{"compound": "substrate-free HfO₂ film with a thickness of 5 cation layers, cut parallel to the (101) plane of the polar Pca21 crystal", "system": "polar axis [001], no adsorbates", "method": "r2SCAN on r2SCAN+rVV10 geometries", "remark": "not checked against measurements; it may have no barrier to the lower form; only metastable", "difference in vacuum energy level, positively poled face minus negatively poled face [eV]": -1.64}
{"compound": "a free-standing (011) film of 8 cation layers cut from polar orthorhombic (Pca21) ZrO2", "system": "polar axis c, 1×2 cell, with 1 × (F⁻ added on the positive face and O replaced by F on the negative face) per 76 Å² cell", "method": "r2SCAN on r2SCAN+rVV10 geometries", "remark": "not checked against measurements; it may have no barrier to the lower form; only metastable", "difference in vacuum energy level, positively poled face minus negatively poled face [eV]": -0.10}
{"compound": "substrate-free Hf₀.₅Zr₀.₅O₂ film with a thickness of 16 cation layers, cut parallel to the (101) plane of the polar Pca21 crystal", "system": "[001] polar axis, Hf and Zr on alternating atomic planes, pristine surfaces", "method": "PBEsol on r2SCAN+rVV10 geometries", "remark": "not checked against measurements; it may have no barrier to the lower form; only metastable", "difference in vacuum energy level, positively poled face minus negatively poled face [eV]": -3.67}